DFT results

According to N12, a (11$\bar{2}$0)-oriented YCu$_2$As$_2$ surface in P$\bar{3}$m1 (6.0 Å film) (remark: doubtful: it includes the strain energy of another functional's geometry) has a specific surface energy of 0.92 J/m^2.

At the TM level, a (001)-oriented Na$_4$SnSe$_4$ surface in P$\bar{4}$2$_1$c (14.5 Å film) (remark: doubtful: it includes the strain energy of another functional's geometry) shows a specific surface energy of 0.39 J/m^2.

At the r2SCAN+SOC level, the (001) surface of TaRu2 in I41/amd (18.0 Å film) (remark: doubtful: it includes the strain energy of another functional's geometry) shows a specific surface energy of 2.89 J/m^2.

At the TM level, a (111)-oriented fcc Co surface (6.0 Å film) (remark: doubtful: it includes the strain energy of another functional's geometry) shows a specific surface energy of 2.79 J/m^2. Experimentally, Co (Fm-3m) has a mean surface energy of 2.282 J/m² (high temperature, near melting point).

According to r2SCAN+D3(BJ), a (100)-oriented BaCdBiF surface in P4/nmm (9.3 Å film) has a specific surface energy of 0.65 J/m^2.

At the DFT (r2SCAN) level, a (100)-oriented Cs$_3$AgF$_4$ surface in Immm (6.0 Å film) shows a specific surface energy of 0.39 J/m^2.

At the HISS level, a (001)-oriented WIr$_8$ surface in I4/mmm (5.8 Å film) (remark: doubtful: it includes the strain energy of another functional's geometry) shows a specific surface energy of 4.00 J/m^2.

According to DFT (PBEsol), a (110)-oriented Fr$_2$TeS$_2$ surface in Cmc2$_1$ (12.8 Å film) has a specific surface energy of 0.18 J/m^2.

At the DFT (r2SCAN) level, the (110) surface of TiNiAg in I4mm (11.2 Å film) shows a specific surface energy of 1.72 J/m^2.

At the hybrid DFT (HSE06) level, the (11-20) surface of In2Al2AsSb3 in P3m1 (4.4 Å film) (remark: doubtful: it includes the strain energy of another functional's geometry) shows a specific surface energy of 0.41 J/m^2.

According to rev-vdW-DF2, a (10$\bar{1}$0)-oriented Au$_3$CuIn$_2$Sn$_6$ surface in P$\bar{3}$m1 (3.8 Å film) (remark: doubtful: it includes the strain energy of another functional's geometry) has a specific surface energy of 0.57 J/m^2.

According to r2SCAN+D3(BJ)-ATM, a (100)-oriented Ti$_6$CN$_2$O$_3$ surface in C2/m (12.8 Å film) has a specific surface energy of 1.76 J/m^2.